Computed values

According to MACE-MPA-0+D3(BJ) (machine-learned potential), β-indium monoselenide (+0.8% isotropic strain within the (0001) plane) has a lowest zone-center optical phonon frequency (negative if imaginary) of 16.71 cm-1.
At the PBEsol level, InAg3 [Pm-3m] (using the Cd3In cell parameters) shows a lowest zone-center optical phonon frequency (negative if imaginary) of 38.22 cm-1.
According to PBEsol+SOC, ordered CdS0.5Se0.5 [P4/mmm] (+1.6% uniaxial deformation along [001]) has a lowest zone-center optical phonon frequency (negative if imaginary) of 36.91 cm-1.
According to PET-OMAD-S (machine-learned potential), antifluorite dipotassium oxide (+1.6% axial strain along [111] at fixed cross-section) has a lowest zone-center optical phonon frequency (negative if imaginary) of 149.8 cm-1.
At the SevenNet-0 (machine-learned potential) level, Hf2SnGeO8 [P2/m] shows a lowest zone-center optical phonon frequency (negative if imaginary) of 80.07 cm-1.
According to MACE-MPA-0 (machine-learned potential), ordered Sr0.5Ca0.5RuO3 [I-42m] has a lowest zone-center optical phonon frequency (negative if imaginary) of -123.2 cm-1.
According to MACE-MPA-0 (machine-learned potential), AsSbSeTe2 [Imm2] has a lowest zone-center optical phonon frequency (negative if imaginary) of -73.49 cm-1.
According to MACE-MPA-0 (machine-learned potential), CoCu3 [P-6m2] has a lowest zone-center optical phonon frequency (negative if imaginary) of 75.43 cm-1.
At the PBEsol level, In2BAs3 [Imm2] shows a lowest zone-center optical phonon frequency (negative if imaginary) of 45.83 cm-1.
According to PBE, nickel disilicide (NiSi2) [Fm-3m] has a lowest zone-center optical phonon frequency (negative if imaginary) of 297.2 cm-1.
At the PBEsol level, WC-type tantalum mononitride shows a lowest zone-center optical phonon frequency (negative if imaginary) of 532.0 cm-1.
At the r2SCAN level, hexagonal close-packed rhenium shows a lowest zone-center optical phonon frequency (negative if imaginary) of 21.23 cm-1.
At the EAM (force field) level, Ti3Al [P63/mmc] (-0.75% biaxial strain in the (0001) plane) shows a lowest zone-center optical phonon frequency (negative if imaginary) of 136.6 cm-1.
At the r2SCAN level, Sn3HfO8 [C222] shows a lowest zone-center optical phonon frequency (negative if imaginary) of 105.8 cm-1, a mean electronic dielectric constant ε_∞ of 3.758 and a directionally averaged long-wavelength refractive index of 1.938.
According to PET-OMat-S+D3(BJ) (machine-learned potential), phosphorus triiodide (PI3) [P63] has a lowest zone-center optical phonon frequency (negative if imaginary) of 31.45 cm-1.
According to MACE-MPA-0 (machine-learned potential), GeSSe [I212121] has a lowest zone-center optical phonon frequency (negative if imaginary) of 42.52 cm-1.
According to PBE+D3(BJ), trigonal selenium (+3% uniaxial deformation along [11-20]) has a lowest zone-center optical phonon frequency (negative if imaginary) of 122.7 cm-1.
According to PET-OMAD-S (machine-learned potential), Zn3Be3SSe5 [P3m1] has a lowest zone-center optical phonon frequency (negative if imaginary) of 38.47 cm-1.
According to PET-OMAD-S (machine-learned potential), AuIn2Sb2 [P-1] has a lowest zone-center optical phonon frequency (negative if imaginary) of 32.33 cm-1.
According to r2SCAN, ordered Hf0.5Zr0.5O2 [P-4m2] (under +4.5% shear between [001] and [110]) has a lowest zone-center optical phonon frequency (negative if imaginary) of 93.22 cm-1.
According to PBE, CuAl [P-6m2] (+1% uniaxial deformation along [1-100]) has a lowest zone-center optical phonon frequency (negative if imaginary) of 169.9 cm-1.
According to r2SCAN, Al3Co [Pm-3m] (-3% uniaxial deformation along [111]) has a lowest zone-center optical phonon frequency (negative if imaginary) of 152.2 cm-1.
At the EAM (force field) level, titanium trialuminide (TiAl3) [Cmmm] shows a lowest zone-center optical phonon frequency (negative if imaginary) of 78.73 cm-1.
According to SevenNet-0 (machine-learned potential), ZnIn6GeN8 [P3m1] has a lowest zone-center optical phonon frequency (negative if imaginary) of 69.35 cm-1.